First-principles data

According to PBEsol, Zr2PbBaO6 (#25) has a Debye temperature (elastic) of 431.7 K.
At the LDA level, Si5CGe4 (#44) (remark: doubtful) shows a Debye temperature (elastic) of 523.6 K.